With optB88-vdW//rev-vdW-DF2, we obtain for the surface reaction CF2O_ads → CFO_ads + F_ads on single-crystal Ir(100) (remark: the same calculation in rev-vdW-DF2 missed its lab check) a reaction barrier measured from the adsorbed reactant of 0.05 eV and a transition-state level on the energy profile, with the gas-phase reactant as zero of -0.65 eV.
With r2SCAN+rVV10//rev-vdW-DF2, we obtain for the reaction CH3N(CH2)CH2CH2N(CH3)CH3* → CH3N(CH3)CH2CH2N(CH2)CH2* + H* on Co/Si-terminated CoSi2(110) (remark: the same calculation in rev-vdW-DF2 missed its lab check; the barrier may be too low, as DFT didn't follow the whole path) a reaction barrier measured from the adsorbed reactant of 1.02 eV.